DFT results

[rSCAN] FeRh2Al3 in P4/mmm, +3.6% shear strain between [100] and [001]: N(E) within ~0.2 eV of EF = 0.360 states/eV per atom
[r2SCAN0] InVSbF6 in P3, uud spin arrangement: maximum local spin moment = 2.709 Bohr magnetons, total energy difference ΔE relative to the FM-initialised state = -0.046 meV per V atom